First-principles data

atomic nitrogen incorporated interstitially just below the Si-terminated (021) facet of ZrSi2, axes c < a < b, 1.6 N atoms/nm², most stable site up to 2.58 Å deep
functional: rev-vdW-DF2
remark: a host atom moved far off its site
frozen-host frequency of the lowest-lying of the three vibrational modes of the nitrogen atom: 238 cm^-1
N vibrational frequency (second highest of three modes, frozen lattice): 316 cm^-1
N vib. freq. (fixed host, max. of 3 modes): 610 cm^-1

Ir(111) with subsurface interstitial N, 10.3 N/nm² adlayer (6 per cell), weakest-bound atom placed in its most stable position 2.15 to 4.3 Å beneath the surface, all others adsorbed
functional: rev-vdW-DF2
frozen-host frequency of the lowest-lying of the three vibrational modes of the nitrogen atom: 688 cm^-1
N vibrational frequency (second highest of three modes, frozen lattice): 698 cm^-1
N vib. freq. (fixed host, max. of 3 modes): 767 cm^-1

transition state for N diffusion into Mo(111), between the most stable adsorbed and absorbed (≤ 2.15 Å deep) states of N, at 1.9 atoms/nm²
functional: rev-vdW-DF2
lower frequency of the two N modes orthogonal to the reaction coordinate in a rigid host: 595 cm^-1
vibrational wavenumber of N in the frozen host (upper of two modes normal to the path): 666 cm^-1

the transition state for diffusion of N into the Al-terminated RuAl(100) surface, the most weakly bound atom of an adsorbed layer of 5.6 N atoms/nm² (4 per cell), with the others left on the surface, between its most stable site on the surface and that up to 2.15 Å deep
functional: rev-vdW-DF2
remark: the saddle leads to a state with another adatom moved
vibrational wavenumber of N in the frozen host (upper of two modes normal to the path): 727 cm^-1